First-principles data

- O vacancy with added H near the amorphous ZrO2/amorphous Al2O3 interface, depth in a-ZrO2 = 5.4 Å, relative to interface 1: TASK (remark: one site in one model; the passivant doesn't stay bonded at the defect; includes a wider rearrangement of the stack; the same calculation in HSE06 missed its lab check) +3/+1 CTL referenced to the VBM of amorphous ZrO2 2.41 eV
- gaseous Rh(hfac), name: (hexafluoroacetylacetonato)rhodium: binary-encounter-Bethe (BEB) theory on Hartree-Fock orbitals with an ωB97M-V threshold (remark: not checked against measurements; a ground state's spin is unsure) total electron ionization cross section at 10 eV 0.0781 Å²